* monoclinic BaSrTi2O6 (space group No. 6), -0.8% equibiaxial strain in (100): vdW-DF-cx effective mass of electrons 0.58 mₑ
* orthorhombic Mg3SeTe2 (space group No. 44), +3% strain applied along the [100] axis: LDA V/N 30.7 Å³ per atom